{"formula": "a-SiO2 with an OH site density of 4.1 sites/nm²", "case": "reaction O-H* + Ru(cymene)(chd) → O-Ru(cymene)(chd·H)* (Ru(cymene)(chd) = (1,3-cyclohexadiene)(p-cymene)ruthenium) at a full inhibitor layer of acetic acid (bound by AcOH + OH* → C2H3O2* + H2O; 3.4 per nm²), less one molecule per cell,, 1.45 nm² cell", "xc": "r2SCAN+rVV10", "remark": "an unconfirmed saddle; one patch of a glass that a learned potential made; the slab has a lower form", "transition-state H–C distance (reacting atoms) [Å]": 1.35, "transition-state Ru–O distance (reacting atoms) [Å]": 3.20, "transition-state O–H distance (reacting atoms) [Å]": 1.42, "transition-state Ru–C distance (reacting atoms) [Å]": 2.28}
{"formula": "gaseous TiPhCl3", "xc": "PBE0-D3(BJ)", "molecular dipole [D]": 3.03, "HOMO level [eV]": -7.88, "calculated frontier orbital energy gap [eV]": 4.73, "zero-point energy (ZPE) [kJ/mol]": 248.1, "S°(298 K) [J/(mol K)]": 451, "calculated harmonic wavenumber of the strongest IR absorption band [1/cm]": 506}
{"formula": "freestanding (101)-oriented Hf0.5Zr0.5O2 thin film 8 cation layers thick, cut from the ferroelectric orthorhombic Pca2_1 phase", "case": "polar axis c, Hf and Zr in alternate planes, with 3 H2O taken up on each face per 37 Å² cell", "xc": "r2SCAN+rVV10", "remark": "this method missed its lab check; includes the effect of the field from its faces' net charge; it may have no barrier to the lower form; only metastable", "total-energy change on adsorption per H2O added to the pristine slab (negative if stabilizing) [eV]": -1.609}
{"formula": "2H-phase MoS2 (P63/mmc) with 12.5% substitution of Nb for Mo (dopant density 2.3×10²¹ cm⁻³)", "case": "bulk layered crystal, periodic array of neutral dopants, at the undoped r2SCAN+rVV10 lattice, no spin-orbit coupling", "xc": "HSE06 on r2SCAN+rVV10 geometries", "remark": "not checked against measurements", "Fermi level position below the valence band maximum of the undoped host at the same hole concentration with a jellium background [eV]": 0.745}
{"formula": "polar orthorhombic (Pca21) ZrO2 with Gd on 12.5% of the cation sites and Ta on 12.5% of the cation sites", "case": "stress-free, one quasi-random Zr24Gd4Ta4O64 cell, single domain, axis 1 the long one and 3 along the polarization as counted from fluorite", "xc": "DFT-LDA", "remark": "not checked against measurements", "effective piezoelectric coefficient d33,f of a clamped film along c [pm/V]": -6.09}
{"formula": "MnCl2 (10-14)", "case": "reaction Mn* + 2 Cl* + 2 CO(g) → Mn vacancy + MnCl2(CO)2(g) at a top Mn atom (originally bonded to 5 Cl), 1.58 nm² cell", "xc": "r2SCAN+rVV10", "remark": "not checked against measurements; another spin state is close in energy", "net reaction energy per atom removed [eV]": 1.91}
{"formula": "F solute at the bcc Mo Σ13 (431)[-111] STGB", "case": "0.99 solute atoms per nm²", "xc": "r²SCAN", "remark": "this method missed its lab check", "ΔE_seg of the lowest-energy segregation site vs. the most stable bulk Mo site (negative = favourable) [eV]": -2.42}
{"formula": "WSi2(112) (tetragonal, Si termination) with As on one top-plane Si site", "xc": "BEEF-vdW on rescaled rev-vdW-DF2 geometries", "remark": "the same calculation in rev-vdW-DF2 missed its lab check on pure metals", "substitution energy of As for Si (As referenced to gas-phase AsH3 minus 3/2 H2, Si to solid Si) [eV]": -1.31, "impurity segregation energy, E(this site) − E(same site type 4.4 Å deep) [eV]": -1.43}
{"formula": "self-trapped holes (a peroxide at charge +2) in amorphous In-Ga oxide (In:Ga = 2:1)", "case": "on atoms within a few Å of an O site at the top of the valence band, originally bonded to Ga at 1.94 Å, In at 2.14 Å, In at 2.14 Å", "xc": "r²SCAN", "remark": "a learned potential made the glass; not checked against measurements, and a related check on crystals missed; a single hole may be bound too weakly; one site in one model", "(2+/+) level's depth below the conduction band minimum [eV]": 0.87, "(+/0) level's depth below the conduction band minimum [eV]": 1.30, "(2+/+) level relative to the valence band maximum [eV]": 0.57, "(+/0) level relative to the valence band maximum [eV]": 0.15}
{"formula": "La_W point defect in suspended monolayer 2H-WSe2", "xc": "dielectric-dependent range-separated hybrid r2SCAN", "remark": "a further charge may be stable", "highest stable charge state [e]": 1, "most negative thermodynamically stable charge [e]": -2}
{"formula": "tetragonal (P42/nmc) phase of HfO2 doped with Al on 6.25% of cation sites, with 1.56% of the O sites vacant for charge compensation", "case": "stress-free, one quasi-random Hf30Al2O63 cell", "xc": "r2SCAN+rVV10", "remark": "not checked against measurements; the tetragonal cell is distorted, and is tetragonal only on average", "pseudocubic short-axis length [Å]": 5.049, "intermediate-length cell edge in the pseudocubic setting [Å]": 5.050, "pseudocubic long-axis length [Å]": 5.163}
{"formula": "Fe + Y system (two neutral atoms in free space)", "case": "lowest electronic state found, relative to the separate atoms", "xc": "scalar-relativistic PBE0", "remark": "not checked against measurements", "interatomic potential at 1.2 Å [eV]": 33.81, "interatomic potential at 1.3 Å [eV]": 19.13, "interatomic potential at 1.4 Å [eV]": 10.31, "interatomic potential at 1.5 Å [eV]": 5.244, "interatomic potential at 1.6 Å [eV]": 2.534, "interatomic potential at 1.8 Å [eV]": -0.119}
{"formula": "gaseous GeCl3(OEt)", "case": "name: trichloro(ethoxy)germane", "xc": "ωB97M-V//ωB97X-D3(BJ)", "remark": "not checked against measurements", "ionisation energy (vertical) [eV]": 10.90, "electron affinity (vertical) [eV]": 0.06, "electron affinity E(optimized neutral) − E(optimized anion) [eV]": 1.62, "VDE of the anion [eV]": 3.35}
{"formula": "H diffusion toward the bulk at the Sc-terminated ScSi(010) surface", "case": "axes c < a < b, 1.7 H atoms/nm², from its most stable site up to 2.15 Å deep to that 2.15 to 4.3 Å deep", "xc": "rev-vdW-DF2", "remark": "not checked against measurements; run without spin, though it may be magnetic", "overall electronic energy barrier (w/o ZPVE) [eV]": 0.28, "barrier zero-point correction ΔZPE [eV]": -0.02, "ν0(300 °C) [s⁻¹]": 8.9e+12}
{"formula": "surface reaction Al(CH3)3Cl* + TiCl3* → Al(CH3)2Cl* + Ti(CH3)Cl3* on the Al-terminated γ-TiAl(110) surface", "xc": "RPBE//rev-vdW-DF2", "remark": "may include the slab's own magnetism; the saddle is only one stage's, and another may be higher; DFT didn't follow the whole path", "barrier height from the separately adsorbed reactants [eV]": 0.31}
{"formula": "RhSi", "sg": "Pnma", "case": "0.2 at.% excess Rh", "xc": "r2SCAN + transition-state theory with r2SCAN vibrations", "remark": "this method missed its lab check on diffusion in compounds; a lower path may exist", "Ea of the formula-unit net-transport diffusivity (not tracer) at 300 °C, ∥ c [eV]": 2.22, "log10 of the mass-transport (not tracer) diffusion coefficient of whole formula units in cm²/s at 100 °C along the c axis": -33.3, "log10 of the mass-transport (not tracer) diffusion coefficient of whole formula units in cm²/s at 300 °C along the c axis": -22.9, "log10 of the mass-transport (not tracer) diffusion coefficient of whole formula units in cm²/s at 400 °C along the c axis": -20.0, "c-axis Arrhenius prefactor of the net-transport diffusivity of formula units, non-tracer [cm²/s]": 0.0004, "diffusional activation volume, net transport of stoichiometric formula units rather than tracer, c direction [atomic volumes]": 0.88}
{"formula": "La-doped wurtzite GaN with La on 16.7% of cation sites", "case": "(0001) film at +1% biaxial strain, one quasi-random Ga40La8N48 cell, single domain", "xc": "r2SCAN+rVV10", "remark": "not checked against measurements", "stiffness coefficient C11 [GPa]": 251, "stiffness coefficient C12 [GPa]": 116, "stiffness coefficient C13 [GPa]": 99, "stiffness coefficient C33 [GPa]": 279, "stiffness coefficient C44 [GPa]": 68}
{"formula": "the gas-phase reaction CH2CHI → C2H2 + HI", "xc": "CCSD(T)//PBE0-D3(BJ)", "remark": "not checked against measurements", "reaction enthalpy at 298 K [kJ/mol]": 125.6}
{"formula": "gas-phase dissociation Ir(chd) → Ir + chd", "case": "chd: 1,3-cyclohexadiene", "xc": "CCSD(T)//ωB97X-D3(BJ)", "remark": "not checked against measurements; some of this molecule's thresholds have a large triples correction; includes a large, rough spin-orbit shift", "dissociation energy at 0 K [eV]": 2.46}
{"formula": "aqueous cleavage of the Si-N bond of Si(NH2)3-NHSiH3 (a cluster model of silicon nitride) by water (helped by acetic acid)", "case": "3 further explicit waters, etchant at 1 mol/L, associative path", "xc": "ωB97M-V/SMD//B3LYP-D4", "remark": "this method missed its lab check", "E_elec(RC) rel. to isolated reactants [kJ/mol]": -58.6, "ΔE_elec of TS1 (Si-O formation) vs. separated reactants [kJ/mol]": -40.6, "ΔEel (separated reactants → INT1 adduct) [kJ/mol]": -72.6, "ΔE(TS2, H transfer) relative to separated reactants [kJ/mol]": -71.6, "Eel(INT2, adduct) − Eel(separated reactants) [kJ/mol]": -80.4, "E_elec(TS3, H transfer) − ΣE_elec(isolated reactants) [kJ/mol]": -52.3}
{"formula": "sinoite (disilicon dinitride oxide)", "case": "oxygen antisite on the nitrogen site, charge -2, spin 1/2, about C1 symmetry, nucleus: Si with 1 O at 1.71 Å and 2 N at 1.78 to 1.82 Å, 2.58 Å from the atom with the most spin", "xc": "r2SCAN on HSE06 geometries", "remark": "this charge is never the stable one", "Voronoi atomic spin population ρ [electrons]": 0.173}
{"formula": "isolated Mo_ad on Cu(111) (biaxial tension, ε = 3%)", "xc": "transition-state theory on r2SCAN+rVV10", "remark": "not checked against measurements; only a scale, as the barrier is under 3 kT", "per-path rate constant for hopping in the lowest-barrier direction at 25 °C [s⁻¹]": 4.9e+11, "per-path rate constant for hopping in the lowest-barrier direction at 100 °C [s⁻¹]": 5.9e+11, "per-path rate constant for hopping in the lowest-barrier direction at 250 °C [s⁻¹]": 7.4e+11, "per-path rate constant for hopping in the lowest-barrier direction at 400 °C [s⁻¹]": 8.4e+11}
{"formula": "trimolybdenum silicide", "sg": "Pm-3n, No. 223", "case": "F at a vacancy trap on the Si sublattice, F next to 5 Mo, including the vacancy's formation, F taken from F2 gas, removed Si referred to the pure element", "xc": "r²SCAN", "remark": "not checked against measurements", "E_sol (no ZPE) [eV]": 2.51, "dissolution energy including zero-point vibrational energy [eV]": 2.53}
{"formula": "Si(100)-(2×1) with two H per dimer, one on each dimer atom", "case": "reaction Si-H* + Ge2H6 → Si-GeH3* + GeH4, 1.18 nm² cell", "xc": "rev-vdW-DF2//r2SCAN+rVV10", "remark": "r2SCAN+rVV10 missed its lab check on barriers", "transition-state energy relative to the adsorbed state [eV]": 2.19, "transition-state energy relative to the separated reactants [eV]": 1.84}
{"formula": "Co/Si-terminated (110) face of CoSi2 with one chlorine atom substituted at a top-layer cobalt site", "case": "Cl relaxes off the site", "xc": "RPBE on rescaled rev-vdW-DF2 geometries", "remark": "the same calculation in rev-vdW-DF2 missed its lab check on pure metals", "formation energy of substitutional Cl on the Co site, with μ_Cl from gas-phase HCl − ½ H2 and μ_Co from ferromagnetic bulk Co [eV]": 0.61, "impurity segregation energy, E(this site) − E(same site type 3.8 Å deep) [eV]": -3.64}
{"formula": "β-Si3N4(0001), surface coverage 6.0 NH2 nm⁻² and 6.0 NH nm⁻²", "case": "reaction N-H* + N-Hf(NEtMe)3* → (N)2Hf(NEtMe)2* + HNEtMe (later ligand exchange; following N-H* + Hf(NEtMe)4 → N-Hf(NEtMe)3* + HNEtMe; the grafted Hf is bonded to one NH and one NH2 of the surface), 1.50 nm² cell", "xc": "ωB97M-V//r2SCAN+rVV10", "remark": "not checked against measurements", "reaction energy with products at infinite separation [eV]": 0.49, "best-site reaction energy, products separated [eV]": 0.37, "energy change of reaction up to the adsorbed products [eV]": -0.09, "E_des of the gaseous product [eV]": 0.58}
{"formula": "CH2CCH2 adsorbed on Al-terminated θ-CuAl2(001)", "xc": "RPBE//rev-vdW-DF2", "remark": "the same calculation in rev-vdW-DF2 missed its lab check on binding energies", "Gibbs free energy change on adsorption (harmonic) at 200 °C and 10 Pa [eV]": -0.09, "Gibbs free energy change on adsorption (harmonic) at 300 °C and 10 Pa [eV]": 0.19, "Gibbs free energy change on adsorption (harmonic) at 400 °C and 10 Pa [eV]": 0.46}
{"formula": "wurtzite gallium nitride", "case": "tungsten interstitial defect, charge +3, spin 1/2, about Cs symmetry, nucleus: Ga with 4 N at 1.91 to 2.02 Å, 2.91 Å from the atom with the most spin", "xc": "DD-PBE0 on HSE06 geometries", "e²qQ/h for ⁶⁹Ga [MHz]": 25.1, "Voronoi atomic spin population ρ [electrons]": 0.006}
{"formula": "Ni(acac)2 adsorbed on Ni/Si-terminated NiSi(111) precovered with 1.3 acac per nm²", "case": "1.54 nm² cell, acac: acetylacetonate", "xc": "rev-vdW-DF2", "d_max(Ni-O) within the adsorbate [Å]": 2.19}
{"formula": "a-In–Ga–Zn–O with cation ratio In:Ga:Zn = 1:3:2", "case": "O atom (of a hydroxyl; neighbours Ga at 1.91 Å (which has 4 O), Zn at 2.02 Å (4 O), In at 2.53 Å (5 O); H at 0.975 Å; 0.98 Å from the defect) at interstitial H (charge +1; as a hydroxyl; nearest metals Ga at 2.4 Å, Zn at 2.5 Å, Ga at 2.9 Å, In at 3.0 Å and In at 3.0 Å)", "xc": "r²SCAN", "remark": "such values missed their lab check; a learned potential made the glass; the sign means little, as η is near 1", "C_Q(¹⁷O) [MHz]": 6.02, "quadrupolar asymmetry": 0.94}
{"formula": "reaction RuF* → Ru* + F* on Ru/Si-terminated CsCl-type RuSi(110)", "xc": "r2SCAN+rVV10//rev-vdW-DF2", "remark": "this method puts whole depositions too far uphill", "reaction energy at infinite separation of the adsorbed species [eV]": 0.04}
{"formula": "bare C54-TiSi2(001)", "case": "etch step ClF3(g) → ClF (near the surface, with no covalent bond to it) + F (on 1 Si and 1 Ti) + F (on 1 Ti) (ClF3 breaking its Cl-F bond), 1.57 nm² cell", "xc": "r2SCAN+rVV10", "remark": "not checked against measurements; no saddle was found; the surface is metastable, as it has a lower form", "activation barrier from the start of the path [eV]": 0.00}